La3YO (Pm-3m), at 1.5 GPa | MACE-MPA-0 (machine-learned potential) | mean atomic volume 27.2 Å3/atom